YSc3(BO3)4 (P-1), n-type conduction by HSE06 + spin-orbit coupling → highest power factor over relaxation time (with a coefficient of at least 100 microvolt per K, 300 K) 11 ×10¹⁰ W/(m K² s)
ordered Mg0.5Zn0.5SiAs2 (I-4), n-type conduction by HSE06 + spin-orbit coupling → highest power factor over relaxation time (with a coefficient of at least 100 microvolt per K, 300 K) 12 ×10¹⁰ W/(m K² s)